DFT results

Compound	Space group	Case	Method	Remark	Electron affinity χ [eV]	experiment
LiCa2InGe2	Pnma	(101) surface, ending in Li over LiGe, from the bulk band edges	HSE	-	2.57	-
(110) stannite Cu2HgGeS4 surface	-	terminated by a half-occupied layer of Cu over S, from the bulk band edges	r²SCAN	-	5.18	-
(101) Bi4Ta2O11 surface	P-1, no. 2	terminated by 2 O (out of BiO2) over Bi (out of BiO2) and Bi, from the bulk band edges	HSE	-	2.20	-
(001) Sr2FeSbO6 surface	I4/m, no. 87	terminated by FeSbO4 over Sr2O2, from the bulk band edges	r2SCAN+U	-	3.46	-
(001) Cs2KRh(CN)6 surface	P2_1/c, no. 14	terminated by N over a half-occupied layer of Cs and C, from the bulk band edges	HSE	-	0.43	-
(110) ZnBeO2 surface	I-42d, no. 122	terminated by O over ZnBe, from the bulk band edges	HSE	-	2.82	-
(01-12) AuInO2 surface	R-3m, no. 166	terminated by O over AuIn, from the bulk band edges	HSE	-	4.52	-
(001) C11H16NO5P surface	P2_1, no. 4	terminated by H over H and 2 C, from the bulk band edges	HSE	-	1.25	-
GdOBr (gadolinium oxide bromide)	P4/nmm, no. 129	(001) facet, terminated by Br over Gd, from the bulk band edges	r2SCAN+rVV10	-	3.14	-
(11-22) BaPdWO6 surface	P312, no. 149	terminated by O over 2 O, from the bulk band edges	r²SCAN	-	4.68	-
(010) Gd2MoO6 surface	C2/c, no. 15	terminated by 2 O over 2 O, 2 O and 3 Gd, from the bulk band edges	r²SCAN	-	4.53	-
(11-20) hexagonal YGaO3 surface	P6_3cm, no. 185	terminated by O over Ga3O5, from the bulk band edges	HSE	-	2.39	-
Bi2WO6 (bismuth tungsten oxide)	C2/m, no. 12	(010) facet, terminated by Bi2WO6 over Bi2WO6, from the bulk band edges	HSE	-	3.94	-
YF3	P-3c1	(0001) surface, ending in 3 F over F, from the bulk band edges	HSE	-	0.54	-
Sr3Ti2VO9	C2/m	(110) surface, ending in half a plane of O over SrTiO, from the bulk band edges	HSE	-	4.40	-
(001) Sn2OF5 surface	C2/m, no. 12	terminated by a half-occupied layer of Sn over F, from the bulk band edges	HSE	-	4.18	-
(10-2) SrCo(CO3)2 surface	P-1, no. 2	terminated by O over O and SrCoC2O2, from the bulk band edges	HSE	-	1.74	-
Na3As (trisodium arsenide)	P6_3/mmc, no. 194	(10-10) facet, terminated by a half-occupied layer of Na over Na2As, from the bulk band edges	r²SCAN	-	2.10	-
vacancy-ordered double perovskite rubidium hexaiodoplatinate(IV)	-	(110) facet, terminated by 2 I over Rb2PtI2, from the bulk band edges	HSE	-	5.33	-
SrBi2Ta2O9	I4/mmm	(101) surface, ending in half a plane of O over Bi, from the bulk band edges	HSE	-	3.34	SrBi2Ta2O9 (Cmc21): electron affinity = 3.4 eV (film, XPS)
Zn2SiO5	Imm2	(110) surface, ending in half a plane of O over ZnO, from the bulk band edges	r²SCAN	-	4.22	-
(001) CsTmZnTe3 surface	Cmcm, no. 63	terminated by a half-occupied layer of CsZnTe over Te, from the bulk band edges	r2SCAN+rVV10	4f levels left out	2.76	-
AgMoF6	P-1	(1-11) surface, ending in F over 2 F, from the bulk band edges	r2SCAN+U	-	5.83	-
(001) C24H24Cl6Cu2N4O8 surface	P-1, no. 2	terminated by a half-occupied layer of H over H, C (out of CH), OH, C, CuO2H2 (out of CuO2H3) and O, from the bulk band edges	HSE	-	3.20	-
(001) Ba5Sb2OSe surface	P4/mmm, no. 123	terminated by BaSe over Ba, from the bulk band edges	HSE	-	2.40	-
(011) CdAsP surface	I2_12_12_1, no. 24	terminated by a half-occupied layer of Cd over As, from the bulk band edges	r²SCAN	-	3.43	-
(121) Y2ZnS4 surface	Pnma, no. 62	terminated by S over 2 S, from the bulk band edges	r²SCAN	-	3.66	-
β-GeS2	P21/c	(001) surface, ending in 3 S over 2 S, from the bulk band edges	r2SCAN+rVV10	-	3.99	-
C6H6CdN10O2S	P-1	(101) surface, ending in 2 O (out of C2H2O2N) over S (out of NS), N (out of NS), N, HN2, C2H2N (out of C2H2O2N) and CHN, from the bulk band edges	r2SCAN+rVV10	-	3.45	-
(100) Cr2SnTeO8 surface	Cmmm, no. 65	terminated by 2 O over Cr2SnTeO4, from the bulk band edges	r2SCAN+U	-	4.83	-
(001) K2Y4Cu4Se9 surface	C2/m, no. 12	terminated by Se over Y, from the bulk band edges	r²SCAN	-	4.11	-
(110) LaNb3O9 surface	C2/m, no. 12	terminated by 2 O (out of NbO2) over Nb (out of NbO2) and O, from the bulk band edges	r²SCAN	-	6.13	-